DFT results

With r²SCAN+rVV10, we obtain for Pb2SSe [P4/nmm] a cell volume per atom of 27.6 Å^3/atom.
With rigid-ion Morse (force field), we obtain for SrCaTi2O6 [I-42m] a cell volume per atom of 11.7 Å^3/atom.
Calculations on orthorhombic YScInN3 [No. 44] with MACE-MPA-0 (machine-learned potential) yield a cell volume per atom of 13.1 Å^3/atom.
With PBEsol, we obtain for Al2WMo [C2/m] (+2% biaxial strain in the (001) plane) a cell volume per atom of 15.4 Å^3/atom.